Computed values

AlN(10-10) with one NH2 on each surface Al atom and one H on each surface N atom, surface N atom (bonded to H and Al, and to Si of the adsorbate; accepting 2 H bonds from N, donating an H bond to N; level with the adsorbate-free surface's top heavy atom) beside the adsorbed product of the step N-H* + SiH(NMe2)3 → N-SiH(NMe2)2* + HNMe2, coverage 1.08 per nm² / HSE06 ΔSCF on r²SCAN+rVV10 geometries (remark: its lab check passed, but had no case like this; the product may have lower forms) / core-level N 1s binding energy (from the vacuum level of the adsorbate-free surface, calibrated to one measured line) 401.21 eV / core-level N 1s binding-energy shift (relative to the substrate's own line) 0.27 eV
a-HfO2 (6.7 OH/nm²), N atom (bonded to 2 C and Ta; one of 4 alike) of intact adsorbed Ta(NMe2)5, coverage 0.84 per nm² / PBEsol ΔSCF on r²SCAN+rVV10 geometries (remark: its lab check passed, but had no case like this; one small patch, and a learned potential made the glass; a bond of the surface opens) / core-level N 1s binding energy (from the vacuum level of the adsorbate-free surface, calibrated to one measured line) 402.51 eV
clean GaN(10-10) surface, surface N atom (bonded to 3 Ga, and to Pt of the adsorbate; level with the adsorbate-free surface's top heavy atom) beside intact adsorbed Pt(MeCp)Me3, coverage 1.01 per nm² / r²SCAN ΔSCF on r²SCAN+rVV10 geometries (remark: its lab check passed, but had no case like this; partly dissociated, with a bond stretched by over 18%; at best metastable, as a reacted form is lower) / core-level N 1s binding energy (from the vacuum level of the adsorbate-free surface, calibrated to one measured line) 401.48 eV / core-level N 1s binding-energy shift (relative to the substrate's own line) -0.31 eV / initial-state part of the N 1s shift (relative to the substrate's own line) -0.18 eV / final-state (screening) part of the N 1s shift (relative to the substrate's own line) -0.13 eV
amorphous Si3N4 with surface densities of 4.3 F per nm² and 4.3 NH per nm², surface N atom (bonded to H and 2 Si, and to Hf of the adsorbate; 0.8 Å below the adsorbate-free surface's top heavy atom) beside intact adsorbed HfCl4, coverage 0.86 per nm² / HSE06 ΔSCF on r²SCAN+rVV10 geometries (remark: its lab check passed, but had no case like this; one small patch, and a learned potential made the glass; the surface is metastable, as it has a lower form) / core-level N 1s binding energy (from the vacuum level of the adsorbate-free surface, calibrated to one measured line) 403.56 eV / core-level N 1s binding-energy shift (relative to the substrate's own line) 0.65 eV